First-principles data

ScAlB₂N₄ (P6̄m2, no. 187); rev-vdW-DF2; volume: 11.0 Å³ per atom
cadmium(II) fluoride (CdF₂), two-dimensional crystal; PBEsol; ionization potential: 8.76 eV
anatase (titania), -1% uniaxial strain along [001]; GFN1-xTB (tight binding); energy relative to the unstrained cell: 0.221 meV/atom; uniaxial stress, positive in tension: -0.699 GPa
Li₆NbAsO₈ (P2, no. 3); PBEsol; mean distance from the Nb site to its 6 nearest neighbours: 2.005 Å
carbon (C) (Fd3̄m, no. 227), +2% biaxial strain in the (110) plane; GW (G0W0 from PBE); computed smallest direct gap: 6.752 eV [expt.: unstrained C (diamond, Fd-3m): smallest direct gap 7.3 eV]
Ca₂AsCl (P3m1, no. 156); GW (G0W0 from PBE); computed smallest direct gap: 2.583 eV
2H-silicon carbide, -0.75% biaxial strain in the (0001) plane; PBEsol; energy relative to the unstrained cell: 2.606 meV/atom; mean in-plane stress, positive in tension: -4.651 GPa
Co₃PdSi₄ (R3, no. 146); PET-OMat-S (machine-learned potential); elastic constant C44: 77.16 GPa; Poisson's ratio (Hill average): 0.318; longitudinal speed of sound in a polycrystal: 6.635 km/s; transverse speed of sound in a polycrystal: 3.426 km/s; elastic Debye temperature: 503.2 K
NbWHf2Ge8 (Pmmm); AM05; formation energy: -0.28 eV per atom
In2GaP3 (Imm2), -0.75% uniaxial strain along [100]; GLLB-SC; hole mass (harmonic mean over directions): 0.219 m_e
YAl₃O₆ (R3, no. 146), +2.4% uniaxial strain along [0001], other dimensions held; HSE06@PBE; computed smallest direct gap: 6.972 eV
Sc₅In₂N₇ (C2/m, no. 12), -2.25% biaxial strain in the (001) plane; PBEsol; energy relative to the unstrained cell: 17.26 meV/atom; mean in-plane stress, positive in tension: -10.68 GPa